Calculated properties

rev-vdW-DF2 predicts that the reaction cyclo[CH(O)CHCHCHCHCH]* → C6H6* + O* on Mo(110) (remark: this method missed its lab check) has an activation barrier from the adsorbed reactant of 0.19 eV.
r2SCAN predicts that a vacant Si site on the Rh/Si-terminated (010) facet of RhSi (structure type MnP) (bulk-terminated surface) (remark: this method missed its lab check on pure metals' adatoms; a lower path may exist) has a migration barrier (along [100]) of 1.34 eV, an activation energy of diffusion, formation plus migration (along [100], stoichiometric crystal at 300 °C) of 2.12 eV, a migration barrier (across [100]) of 1.41 eV and an activation energy of diffusion, formation plus migration (across [100], stoichiometric crystal at 300 °C) of 2.19 eV.
r2SCAN+rVV10 gives the reaction HfCl3* → HfCl2* + Cl* (further dissociation; following HfCl4 → HfCl3* + Cl*; the grafted Hf is bonded to one N of the surface) on bare TiN film surface, (100) orientation (surface supercell of 1.16 nm²) (remark: its electronic state is in doubt) a zero-point correction to the activation barrier of -0.01 eV and a zero-point correction to the reaction energy of -0.01 eV.
LDA predicts that monoclinic Hf0.5Zr0.5O2, space group P21/c, doped with magnesium (6.25% of cation sites) and containing 3.12% compensating oxygen vacancies (in-plane lattice fixed to the polar phase's (111) plane at +2% biaxial strain, most stable orientation of this phase, one Hf15Zr15Mg2O62 special quasirandom structure) (remark: not checked against measurements) has a shortest edge of the pseudocubic cell of 4.913 Å, a middle edge of the pseudocubic cell of 5.072 Å and a longest edge of the pseudocubic cell of 5.255 Å.
LDA gives Al0.83Sc0.17N:Lu (8.33 cat%), layered hexagonal structure with the layers fixed flat (zero pressure, one Al36Sc8Lu4N48 SQS) (remark: not checked against measurements) an energy relative to the wurtzite phase of 93.0 meV per formula unit.
r2SCAN gives interstitial O in a-InGaZnO4 cooled at a rate of 3 K ps⁻¹ (at a site where it rests at charge 0 as a peroxide ion, with O bonded to Ga at 2.06 Å, In at 2.37 Å, In at 2.44 Å, and O bonded to Ga at 1.86 Å, In at 2.44 Å) (remark: a learned potential made the glass; not checked against measurements, and a related check on crystals missed; one site in one model; includes a lasting rearrangement of the glass) a transition level above valence band (0/-2) of 0.72 eV.
r2SCAN predicts that a free-standing 1.7 nm diameter [100] nanowire of W (space group Im-3m) (45 atoms per repeat, 300 K, current along the wire) (remark: not checked against measurements; the k-mesh may miscount a channel) has a ballistic conductance of 25.4 G₀, a ballistic conductance per cross-sectional area of 0.868 ×10¹⁵ S/m², a ratio to the bulk's ballistic conductance per area of 0.992 and a ratio to the bulk's conductivity (at the same constant relaxation time) of 0.539.
a mean-field microkinetic model on r2SCAN+rVV10//rev-vdW-DF2 (worse than guessing on published processes) predicts that [RhCl(PF3)2]2 + N2H4 thermal ALD of Rh on an Rh(111) substrate (doses: 10 Pa for 2 s then 100 Pa for 10 s, with 5 s purges) (remark: this model missed its lab check; the slab's lower magnetic state isn't used) has a lowest temperature of the ALD window (scanned from 50 to 400 °C) of 175 °C and a highest temperature of the ALD window (scanned from 50 to 400 °C) of 400 °C.
ωB97X-D3(BJ) predicts that gaseous Al(NH3) (name: amminealuminium) (remark: a structure keeps a stray imaginary mode) has a Hirshfeld charge on the Al atom of -0.22 e, a Hirshfeld charge on the ammine ligand of 0.22 e, a Hirshfeld spin population on the Al atom of 0.93 and a Hirshfeld spin population on the ammine ligand of 0.07.
CCSD(T)//ωB97X-D3(BJ) predicts that the gas-phase dissociative ionization e⁻ + SnBrI2 → SnI2 + Br⁺ + 2 e⁻ (remark: not checked against measurements) has a thermochemical threshold energy at 0 K of 13.22 eV.
CCSD(T)//ωB97X-D3(BJ) predicts that the gas-phase EI fragmentation pathway InClBr + e⁻ → InCl + Br⁺ + 2e⁻ (remark: not checked against measurements) has a thermochemical threshold energy at 0 K of 12.96 eV.
r2SCAN + harmonic transition-state theory gives interstitial hydrogen diffusion in tetragonal Ti2N (space group P42/mnm) (excluding tunneling effects, slowest principal axis of D, parallel to the (001) plane) (remark: not checked against measurements; rough, as the barrier is comparable to kT) a log10 of the diffusivity in m²/s (100 °C) of -19.4, a log10 of the diffusivity in m²/s (400 °C) of -13.7, a log10 of the diffusivity in m²/s (800 °C) of -11.1, an activation energy of diffusion (Arrhenius slope at 400 °C) of 0.94 eV and a log10 of the diffusion prefactor D0 in m²/s (400 °C) of -6.7.
PBE0-D3(BJ) predicts that the gas-phase reaction IrCl(PF3)2 + H2 → IrH(PF3)2 + HCl (remark: not checked against measurements) has a reaction enthalpy at 298 K of 113.9 kJ/mol and a reaction entropy at 298 K and 1 bar of 43 J/(mol K).
PBEsol ΔSCF on r2SCAN+rVV10 geometries predicts that a C atom (in C2H6NSi; bonded to 3 H and N) of the adsorbed product of the step O-SiH(NMe2)2* → O-SiH(NMeCH2)* + HNMe2 (earlier: SiH(NMe2)3 binds at O-H and loses NMe2 as HNMe2) on (101)-oriented α-cristobalite SiO2 with a single-silanol surface concentration of 4.9 × 10¹⁴ cm⁻² (surface concentration Γ = 0.61 nm⁻²) (remark: not checked against measurements; the product may have lower forms) has a core-level C 1s binding-energy shift (relative to C bonded to 3 H and N in gaseous SiH(NMe2)3) of 0.27 eV.
B3LYP-D4/C-PCM gives the second transition state in the aqueous cleavage of the Si-Si bond of Si(SiH3)2(OH)-SiH3 (a cluster model of silicon) by HF (2 further explicit waters, etchant at 1 mol/L, associative path; at this point: Si-Si breaks and 2 H transfers) a Si-Si distance (bond to the leaving group) of 3.616 Å and a magnitude of the imaginary frequency of 58 cm-1.
harmonic transition-state theory on optB88-vdW//rev-vdW-DF2 predicts that the reaction Al(C2H5)3* + TiI4* → Al(C2H5)3I* + TiI3* on Al-terminated Al3Ti(110) (remark: the same calculation in rev-vdW-DF2 missed its lab check on barriers; only an estimate, as no saddle converged; a reactant or product has no intact minimum) has a log10 of the backward rate constant in s⁻¹ (300 °C, per site at unit coverages) of 9.0.
PBEsol gives F migration by the interstitial mechanism in rock-salt ZrN (space group Fm-3m) (path: the lowest for long-range travel) (remark: not checked against measurements) a lowest principal value of the saddle's elastic dipole less the ground state's orientation average (positive if it expands the crystal) of -15.2 eV, a middle principal value of the saddle's elastic dipole less the ground state's orientation average (positive if it expands the crystal) of 15.3 eV and a highest principal value of the saddle's elastic dipole less the ground state's orientation average (positive if it expands the crystal) of 19.9 eV.
HSE06 gives a gold interstitial in alpha-Al2O3 (space group R-3c) (remark: a lower state may be missing; spin-orbit coupling matters here, and is left out; the carriers may be the host's own; less sure for a partly filled d or f shell; the host's gap may be too narrow; the guest may have taken a host atom's site; this method missed its lab check) a transition level above valence band (+1/-1) of 5.76 eV and a transition level below conduction band (+1/-1) of 2.35 eV.
PBEsol + harmonic transition-state theory on rescaled r2SCAN geometries and vibrations predicts that interstitial fluorine diffusion in orthorhombic TiSi2 (space group Fddd) (a < b < c setting, in the [100] direction, where diffusion is fastest) (remark: not checked against measurements; most of the impurity would be trapped at vacancies, so a measured diffusivity would be lower) has a log10 of the diffusivity in m²/s (100 °C) of -10.7, a log10 of the diffusivity in m²/s (400 °C) of -9.0, a log10 of the diffusivity in m²/s (800 °C) of -8.1, an activation energy of diffusion (Arrhenius slope at 400 °C) of 0.32 eV and a log10 of the diffusion prefactor D0 in m²/s (400 °C) of -6.6.
LAK gives LiPtIn2 (space group Fm-3m) (r2SCAN structure) a mean Fermi velocity of 13.2 ×10⁵ m/s.
PBEsol ΔSCF on r2SCAN geometries predicts that the mean line of the regular N atoms inside the electrode in a stack of amorphous HfO2 sandwiched between TaN(001) electrodes (remark: one small model of the interface) has a core-level N 1s binding energy (from the Fermi level, calibrated to one measured line) of 398.16 eV.
r2SCAN on PBEsol geometries predicts that randomly placed interstitial H atoms in IrAl (space group Pm-3m) (11.8 per 100 lattice sites) (remark: a cell changed shape, which a film might not allow; not fully relaxed) has a rough share of the projected density of states at the Fermi level (on Ir) of 96 %, a rough share of the projected density of states at the Fermi level (on Al) of 4 % and a rough share of the projected density of states at the Fermi level (on H) of 0.0 %.
scalar-relativistic PBE0 predicts that an isolated neutral Si–Zn atom pair (lowest-lying state found, central collision (b = 0), energy in the centre-of-mass frame) (remark: not checked against measurements) has a distance of closest approach (at 1 eV) of 1.818 Å, a distance of closest approach (at 3 eV) of 1.674 Å, a distance of closest approach (at 10 eV) of 1.436 Å, a distance of closest approach (at 30 eV) of 1.170 Å, a distance of closest approach (at 100 eV) of 0.895 Å and a distance of closest approach (at 300 eV) of 0.686 Å.
ωB97X-D3(BJ) predicts that gaseous HfCp(NMe2)⁺ (doublet, rearranged, cation of: (cyclopentadienyl)(dimethylamido)hafnium) has a Hirshfeld charge on the Hf atom of 0.71 e and a Hirshfeld spin population on the Hf atom of 0.87.
rev-vdW-DF2 predicts that an ordered monolayer of the thiol C12H10S (R-SH → RS* + H*, R = biphenyl-4-yl, H* on a surface anion) on pristine (-111) facet of monoclinic-phase ZrO2 (coverage 4.51 molecules nm⁻², 2 per surface cell) (remark: this kind of calculation missed its lab check; such tilts were far too large; protons moved, so the layer isn't quite the equation's product) has a mean tilt of the tails from the surface normal of 28 degrees.
HISS gives Al_Ga-H complex near the a-HfO2/a-InGa3Zn2O8 interface (at a depth of 3.0 Å in amorphous InGa3Zn2O8 from interface 1) (remark: one site in one model; shallow levels aren't counted) a stable charge across the gap of amorphous InGa3Zn2O8 of 1 e.
RPBE//rev-vdW-DF2 predicts that the dissociation of adsorbed CHCOH into adsorbed CCOH and H on Cu(111) has an activation barrier from the adsorbed reactant of 1.82 eV and an energy of the transition state relative to the gas-phase reactant of 0.68 eV.
harmonic transition-state theory on r2SCAN+rVV10//rev-vdW-DF2 predicts that the reaction Si3H8* → SiH3SiH2* + SiH3* on Si-terminated hexagonal MoSi2(10-11) (remark: the same calculation in rev-vdW-DF2 missed its lab check on barriers; a lower path, on which other bonds change too, may exist; further bonds break past the saddle) has a log10 of the forward rate constant in s⁻¹ (200 °C) of 0.5, a log10 of the forward rate constant in s⁻¹ (300 °C) of 2.4, a log10 of the forward rate constant in s⁻¹ (400 °C) of 3.7 and a log10 of the reaction probability per collision from the gas (300 °C) of -9.9.
RPBE-D3//r2SCAN+rVV10 gives InMe3 adsorbed on Si0.5Ge0.5(100), with OH on each dimer's Si and H on its Ge, on alternate sides of the row (coverage 0.82 per nm², reacted: split into InC2H6 (on Ge and O) and CH3 (on Si), 1 In-C bond opened) (remark: not checked against measurements; one random arrangement of the alloy; other products may be lower) a reactive adsorption energy from the gas (negative if exothermic) of -1.15 eV.
rev-vdW-DF2//r2SCAN+rVV10 predicts that the reaction Si2H6(g) + H* → Si2H5* + H2(g) (exchange with a surface group; the molecule's Si atom gives one of its own H atoms to the leaving group, and takes the surface's) at a surface Ge atom on (111) face of germanium capped with hydrogen atoms (surface supercell of 1.25 nm²) (remark: not checked against measurements) has an adsorption energy before reaction (negative if bound) of -0.21 eV, a reaction energy (from the separated reactants to the separated products) of -0.47 eV, a reaction energy (from the separated reactants to the adsorbed products, before desorption) of -0.51 eV and a desorption energy of the gaseous product of 0.05 eV.
r2SCAN+rVV10 gives the band of the O-H stretch of hydrogen-bonded OH bonded to two Hf (2 modes per cell) at the reacting site before the step O-H* + WF6 → O-WF5* + HF on hydroxylated (-111) face of monoclinic-phase HfO2 with singly coordinated OH at 2.3 nm⁻² and bridging OH at 2.3 nm⁻² (simulation cell of 1.3 nm²) (remark: not checked against measurements) an infrared intensity (per cell, field normal to the surface) of 75 km/mol.
DD-RSH-CAM predicts that a carbon atom occupying an aluminum lattice site in wurtzite AlN (remark: a charge may not be stable; this method missed its lab check) has a transition level above valence band (+1/0) of 4.48 eV, a transition level below conduction band (+1/0) of 1.92 eV, a transition level above valence band (0/-1) of 4.71 eV and a transition level below conduction band (0/-1) of 1.68 eV.